DFT results

When Li$_{2}$PdSe$_{2}$ (Cmc2$_{1}$, orthorhombic) is calculated with r2SCAN shifted to the HSE06 gap, the static index of refraction (electronic only) is 2.81, the high-frequency dielectric constant ε$_{∞}$ is 7.92, the refractive index at 589 nm is 3.77, the long-wavelength birefringence is 0.772, the optical birefringence at 589 nm is 1.445 and the photon energy hν at the 1 per micron onset of direct absorption is 1.99 eV.
We ran r2SCAN+rVV10 shifted to the HSE06 gap on K$_{6}$OTe$_{2}$ (P$\bar{3}$m1, trigonal) and found that its static index of refraction (electronic only) is 1.93, its high-frequency dielectric constant ε$_{∞}$ is 3.74, its refractive index at 589 nm is 2.04, its long-wavelength birefringence is 0.024, its optical birefringence at 589 nm is 0.033 and its photon energy hν at the 1 per micron onset of direct absorption is 2.71 eV.
We ran r2SCAN+rVV10 shifted to the HSE06 gap on C26H38CuN4O8 (P1) and found that its static index of refraction (electronic only) is 1.58, its high-frequency dielectric constant ε$_{∞}$ is 2.50, its refractive index at 589 nm is 1.60, its long-wavelength birefringence is 0.049, its optical birefringence at 589 nm is 0.051 and its Abbe number V$_{d}$ is 54.
When K9Sm3Si12O32F2 (P-1) is calculated with r2SCAN shifted to the HSE06 gap, the static index of refraction (electronic only) is 1.55, the high-frequency dielectric constant ε$_{∞}$ is 2.41, the refractive index at 589 nm is 1.56, the long-wavelength birefringence is 0.012, the optical birefringence at 589 nm is 0.012 and the Abbe number V$_{d}$ is 70.